Simulation summary

trigonal TaSiGe (P3112)
functional: PBEsol
V/N: 15 Å³/atom

trigonal Au2Cu4Sn3Bi3 (P3m1), Pt_Au (next to 6 Bi and 2 Cu), on 1 of 6 sublattice sites
functional: r2SCAN
density of states within about 0.4 eV of the Fermi energy: 0.405 states/eV per atom

antiperovskite La3InO, Bi_In, on 1 of 8 sublattice sites
functional: vdW-DF3-opt2
remark: doubtful
density of states within about 0.4 eV of the Fermi energy: 0.774 states/eV per atom

tetragonal TaPt (P4/mmm), (101) face, 18.4 Å thick film
functional: MGGAC
density of states within about 0.2 eV of the Fermi energy: 0.683 states/eV per atom

trigonal TiPt3Se8 (P-3m1), neutral Va_Se (site 3 of 4), 36-atom cell, chemical potentials of the pure elements
functional: r2SCAN+D3(BJ)
formation enthalpy: 2.4 eV

triclinic Ni5SbGe2S8 (P1), two solute atoms near each other
functional: LDA
remark: doubtful: it includes the strain energy of another functional's geometry
pairwise interaction energy ΔE_int (positive = repulsive): -0.638 eV

rhombohedral AsP3 (R3)
functional: HSE06
calculated widest DOS gap near the Fermi level EF: 1.779 eV
calculated HOMO-LUMO energy gap ΔEHL: 1.779 eV

Be2H3BO5 (P1), neutral O vacancy (site 2 of 5), 33-atom cell, from the pure elements
functional: HSE06+D3(BJ)
remark: doubtful: it includes the strain energy of another functional's geometry
formation enthalpy: 7.3 eV